| compound | space group | case | method | remark | result |
|---|---|---|---|---|---|
| amorphous Ga-Zn oxide (Ga:Zn = 5:1) | - | O atom (neighbours Ga at 1.80 Å (which has 3 O), Ga at 1.85 Å (5 O), Zn at 2.07 Å (5 O); 3.24 Å from the defect) at an O vacancy holding one H (charge 0; as H on metal; the missing O was bonded to 3 Ga; nearest metals Ga at 1.5 Å, Ga at 1.8 Å, Ga at 2.1 Å, Ga at 3.2 Å and Ga at 3.7 Å) | HSE06 on r2SCAN geometries | not checked against measurements; a learned potential made the glass; this form is never the stable one in HSE06 | isotropic ¹⁷O hyperfine coupling -25.6 MHz; principal ¹⁷O hyperfine value (smallest in size) -14.7 MHz; principal ¹⁷O hyperfine value (middle in size) -15.4 MHz; principal ¹⁷O hyperfine value (largest in size) -46.6 MHz |
| SiC | F-43m | primary knock-on carbon atom, 27.1 eV PKA bonded to 4 Si, 184-atom supercell, 0 K, recoil along [0.75 0.4 1], 54° from the direction to a bonded neighbor, impact parameter 1.0 Å relative to the C atom 2.9 Å ahead, single trajectory | r2SCAN molecular dynamics | - | potential energy over the perfect crystal's (at 270.61 fs) 16.88 eV |
| a-InGaZnO4 at a low density of 5.24 g/cm³ | - | O atom (neighbours Zn at 2.00 Å (which has 5 O), In at 2.04 Å (5 O), In at 2.05 Å (5 O)), undefected host, quenched structure no. 2, broadening width 1 eV, energies corrected to reproduce the experimental peak in ZnO | r2SCAN with half a core hole | such values missed their lab check; a learned potential made the glass | onset of the O K-edge absorption (where the cross-section reaches 0.25 Mb) 530.95 eV; centroid of the O K-edge absorption (over 528 to 548 eV) 538.53 eV; peak energy of the O K-edge absorption (1st of 4 peaks) 533.2 eV; peak energy of the O K-edge absorption (2nd of 4 peaks) 536.6 eV; peak energy of the O K-edge absorption (3rd of 4 peaks) 542.2 eV; peak energy of the O K-edge absorption (4th of 4 peaks) 545.2 eV |
| the gas-phase dissociative electron attachment e⁻ + GaCl2(OPh) → GaCl2 + OPh⁻ | - | - | r2SCAN-D4//ωB97X-D3(BJ) | not checked against measurements | thermochemical threshold energy at 0 K 0.55 eV |
| neutral Mo atom interacting with a neutral Au atom in vacuum | - | lowest-energy state found, classical scattering from the repulsive branch, as a function of c.m. collision energy | scalar-relativistic r2SCAN | not checked against measurements | momentum-transfer cross section (at 100 eV) 5.21 Å²; momentum-transfer cross section (at 300 eV) 3.43 Å²; momentum-transfer cross section (at 1000 eV) 2.02 Å²; momentum-transfer cross section (at 3000 eV) 1.13 Å² |
| gas-phase ligand-exchange reaction NbCl5 + Si2H6 → NbHCl4 + SiH3SiH2Cl | - | - | transition-state theory with Eckart tunneling on CCSD(T)//ωB97X-D3(BJ) | not checked against measurements; its basis overbinds saddles with such heavy atoms, so the barrier is probably too low | log10 of the rate constant in cm³ molecule⁻¹ s⁻¹ (100 °C, high-pressure limit) -24.6; log10 of the rate constant in cm³ molecule⁻¹ s⁻¹ (200 °C, high-pressure limit) -22.4; log10 of the rate constant in cm³ molecule⁻¹ s⁻¹ (300 °C, high-pressure limit) -21.0; log10 of the rate constant in cm³ molecule⁻¹ s⁻¹ (400 °C, high-pressure limit) -19.9 |
| reaction Mo(N(CH3)2)2* → Mo(N(CH3)2)* + N(CH3)2* on Si-terminated Mo3Si(110) | - | - | harmonic transition-state theory on optB88-vdW//rev-vdW-DF2 | the same calculation in rev-vdW-DF2 missed its lab check on barriers | log10 of the forward rate constant in s⁻¹ (200 °C) 7.8; log10 of the forward rate constant in s⁻¹ (300 °C) 9.0; log10 of the forward rate constant in s⁻¹ (400 °C) 9.8; log10 of the backward rate constant in s⁻¹ (300 °C, per site at unit coverages) 11.8 |
| adlayer of atomic Mo on Mo/N-terminated β-Mo2N(001) | - | 1.08 nm² of surface per periodic cell | rev-vdW-DF2 | not checked against measurements; the surface itself rearranges; at best metastable in rev-vdW-DF2; lies above a mixture of thinner and denser layers in rev-vdW-DF2 | mean formation energy per adsorbate (9.3 per nm², against Mo(s)) 0.98 eV |
| densified vitreous SiO2 | - | one Xe atom, at one cell's limiting aperture, a ring window of 8 Si and 8 O atoms, centered 1.69 Å from the closest atom of the undeformed glass, nearest contact Xe–O 2.70 Å | rev-vdW-DF2 on r2SCAN+rVV10 geometries | not checked against measurements; the glass is a bond-switching model | barrier to permeation (highest point of the easiest path through the glass, relative to the free gas) 4.19 eV; barrier to diffusion (highest point of the easiest path through the glass, relative to the lowest site) 3.78 eV |
| Ru | P6_3/mmc | substitutional molybdenum atom | PBEsol on r2SCAN geometries | not checked against measurements | solution energy (against bulk Mo) -0.26 eV |
| a-InGaZnO (In:Ga:Zn = 1:2:1) | - | O atom (bonded to 1 Ga and 2 Zn at 1.83 to 1.94 Å), quenched, defect-free, sample ID 4 | r2SCAN meta-GGA | such values missed their lab check; a learned potential made the glass | quadrupole coupling C_Q of ¹⁷O 5.01 MHz; field-gradient asymmetry η 0.68 |
| α-Al2O3 | - | oxygen-carbon pair (O_i–C_Al), charge +2, spin 1/2, about C1 symmetry, nucleus: Al with 6 O at 1.79 to 2.10 Å, 1.93 Å from the atom with the most spin | r2SCAN on HSE06 geometries | the isotropic part lacks core polarization | isotropic ²⁷Al hyperfine coupling a -13.5 MHz; axial ²⁷Al hyperfine coupling b (A∥ = a + 2b) 0.83 MHz |
| the reaction Ru(Me-amd)(CO)2* → Ru(CO)2* + Me-amd* on Ru/Si-terminated CsCl-type RuSi(110) | - | Me-amd: N,N'-dimethylacetamidinate | r2SCAN+rVV10//rev-vdW-DF2 | the same calculation in rev-vdW-DF2 missed its lab check; the saddle has no imaginary mode on a rigid slab; the surface itself rearranges | activation barrier from the adsorbed reactant 0.58 eV |
| otherwise H-covered Si(001)-2×1 at ε∥ = −3.0% | - | reaction Cl* + H* → HCl(g) (recombinative desorption) with one atom from each of two neighbouring top atoms that aren't dimerised (SiH-Cl and SiH-H), cell cross-section 2.22 nm² parallel to the surface | transition-state theory on ωB97M-V//r2SCAN+rVV10 | r2SCAN+rVV10 missed its lab check on barriers; a lower path may exist | log10 of the rate constant of crossing the barrier in s⁻¹ (400 °C) -3.7; log10 of the rate constant of crossing the barrier in s⁻¹ (600 °C) 0.2; log10 of the rate constant of crossing the barrier in s⁻¹ (800 °C) 2.6; log10 of the rate constant of crossing the barrier in s⁻¹ (1000 °C) 4.2 |
| wurtzite GaN | - | boron-boron pair (B_Ga–B_Ga), charge +1, spin 1/2, about C1 symmetry, nucleus: N with 1 B at 1.64 Å and 3 Ga at 1.99 to 2.01 Å, 2.49 Å from the atom with the most spin | r2SCAN on HSE06 geometries | in a test radical the isotropic part was over 25% off the all-electron value | isotropic ¹⁴N hyperfine coupling a 18.6 MHz; axial ¹⁴N hyperfine coupling b (A∥ = a + 2b) 4.63 MHz |
| Mo2N (fcc metal with ordered N in half of its octahedral holes)(001) / bcc Mo(110) junction | - | bottom-to-top order, 3:8 surface-cell match, maximum strain 2.4%, 8° twist between close-packed rows of successive crystals | PBEsol + Landauer transport | the same calculation in r2SCAN missed its lab check on sharp joins of pure metals; an idealized interface; may not be converged | specific resistance 1.64 fΩ m²; mean electron reflection probability (incident from the lower Mo2N) 53.9 %; mean electron reflection probability (incident from the upper Mo) 69.3 %; Landauer conductance per area 0.3748 ×10¹⁵ S/m² |
| monoclinic (P21/c) ZrO2 with La on 6.25% of the cation sites and Nb on 6.25% of the cation sites | - | clamped to the polar phase's (001) plane at 0% biaxial strain, in its own lowest orientation, one quasi-random Zr28La2Nb2O64 cell | DFT (PBEsol) | not checked against measurements | mean static permittivity (at fixed strain) 22.6; static permittivity normal to the film (at fixed strain, with its long axis along the film's normal and its twofold axis in the film's plane) 18.2; mean optical permittivity 5.42; lowest principal static permittivity (at fixed strain) 18.0; middle principal static permittivity (at fixed strain) 24.3; highest principal static permittivity (at fixed strain) 25.4 |
| RhAl | Pm-3m | randomly placed interstitial O atoms, 11.8 per 100 lattice sites, atoms at rest, averaged over directions | PBEsol + Kubo-Greenwood | not checked against measurements; not fully relaxed | residual resistivity 233 μΩ cm; residual resistivity per defect concentration 20 μΩ cm per % of sites |
| fcc Cu | - | helium hopping between interstitial positions, path: the lowest for long-range travel | r2SCAN meta-GGA | - | migration barrier 0.09 eV |
| trisilylamine adsorbed on a free monolayer of MoS2 | - | adsorbed as the whole molecule, 0.72 per square nanometre | r2SCAN+rVV10 | - | shortest nonbonded distance from adsorbate Si to surface S 3.91 Å |
| β-Si3N4(0001) surface terminated with 6.0 NH2 and 6.0 NH per nm² | - | gain peak (mostly the bend of NH bonded to two Si) in the infrared difference spectrum (after less before, reacting groups only, field normal to the surface, 20 cm-1 line width) of the step N-H* + SiH3(NiPr2) → N-SiH3* + HNiPr2, cell covering 1.5 square nanometres | r2SCAN+rVV10 | such values missed their lab check in r2SCAN+rVV10; the product may have lower forms | harmonic wavenumber 1203 cm-1 |
| gaseous Ru(MeCp)2 | - | partial pressure 10 Pa in 100 Pa of N2 | unimolecular rate theory on r2SCAN-D4//PBE0-D3(BJ) | the same calculation in ωB97M-V missed its lab check on main-group rates | log10 of an upper bound on the total one-step unimolecular decomposition rate in s⁻¹ (100 °C) -33.6; log10 of an upper bound on the total one-step unimolecular decomposition rate in s⁻¹ (200 °C) -22.9; log10 of an upper bound on the total one-step unimolecular decomposition rate in s⁻¹ (300 °C) -16.0; log10 of an upper bound on the total one-step unimolecular decomposition rate in s⁻¹ (400 °C) -11.0; temperature at which an upper bound on the total one-step unimolecular decomposition rate reaches 0.01 s⁻¹ 715 °C |
| electron-impact cracking of PO(OH) gas to P(OH)⁺ + O + 2e⁻ | - | - | PBE0-D3(BJ)//ωB97X-D3(BJ) | not checked against measurements | thermochemical threshold energy at 0 K 15.37 eV |
| tungstenite (WS2) | P6_3/mmc | substitutional carbon impurity at the tungsten site | r2SCAN+rVV10 with HSE06 band edges | - | zero phonon line (electron capture at charge 0) 0.90 eV; relaxation energy (electron capture at charge 0) 0.05 eV; emission width at 300 K (electron capture at charge 0) 0.12 eV |
| the aqueous cleavage of the Si-Ge bond of SiHF2-GeH3 (a cluster model of SiGe) by HF2⁻ | - | 3 further explicit waters, etchant at 1 mol/L, associative path | r2SCAN-D4/SMD//B3LYP-D4 | this method missed its lab check | Gibbs energy of the product complex relative to the separated reactants (25 °C) -125.1 kJ/mol |
| anatase TiO2 with 1 Sr for Ti and 1 O vacancy in 16 formula units | - | lowest arrangement found, stress-free | r2SCAN+rVV10 | this method missed its lab check; the rutile cell is partly reconstructed; the rutile cell can't hold a distortion that may lower it; these methods wrongly put other TiO2 phases below rutile | energy relative to the rutile phase -15.2 meV per formula unit |
| free-standing rutile (P42/mnm) TiO2(001) slab with 10 cation layers | - | uncapped, lattice free to relax in plane, pre-relaxation areas | one-shot HSE06 on r2SCAN+rVV10 orbitals and geometries | not checked against measurements; one-shot gaps come out too wide in this compound; the k-mesh can miss a band edge | electron affinity (from the bulk band edge, mean of both faces) 2.85 eV |
| single O atom inserted into amorphous Ru70Ta30 | - | in one cell, at the highest saddle of the easiest endless path, with nearby atoms Ta 1.96, Ta 1.97, Ru 2.12 Å away, without zero-point energy | RPBE on rescaled r2SCAN geometries | not checked against measurements; for H in metallic glasses such barriers are mostly above the measured ones; a learned potential made the glass | activation energy of permeation (per atom, from triplet O2 gas) -0.33 eV; activation energy of diffusion 1.47 eV |
| Σ3 [1-10] (55-4)_1/(-1-18)_2 asymmetric tilt boundary in a bcc W bicrystal | - | - | r2SCAN meta-GGA | - | radius of the largest interstitial hole, to the nearest nucleus 2.15 Å |
| the reaction acac* → CH3C(O)CC(CH3)O* + H* on Mo(110) | - | acac: acetylacetonate | r2SCAN+rVV10//rev-vdW-DF2 | the same calculation in rev-vdW-DF2 missed its lab check | activation barrier from the adsorbed reactant 0.42 eV |
| gas-phase reaction Si2Cl6 + H2O → Si(SiCl3)Cl2(OH) + HCl | - | - | transition-state theory on CCSD(T)//PBE0-D3(BJ) | not checked against measurements; the barrier from the reactants' complex may be much higher | log10 of the rate per molecule in s⁻¹ under 100 Pa of the co-reactant (200 °C) -5.7; log10 of the rate per molecule in s⁻¹ under 100 Pa of the co-reactant (300 °C) -4.2; log10 of the rate per molecule in s⁻¹ under 100 Pa of the co-reactant (400 °C) -3.1 |
| aqueous equilibrium [Ga(H2O)6]³⁺ + C2H4O7P2⁴⁻ ⇌ [Ga(C2H5O7P2)(OH)(H2O)2]⁻ + 3 H2O | - | ligand, in any protonation state: 1-hydroxyethane-1,1-diphosphonate | ωB97M-V/SMD//B3LYP-D4 with 12 explicit outer waters | this method missed its lab check; the method's mean absolute error on like measurements is 1.8 log units | log10 of the binding constant at 25 °C 15.7; standard Gibbs energy of reaction at 25 °C -89.3 kJ/mol |